1. Ti2WCu4Al (space group P21/m), (0 1 0)-oriented surface, 5.0 Å slab: PET-OMat-S (machine-learned potential) surface formation energy 1.9 J m-2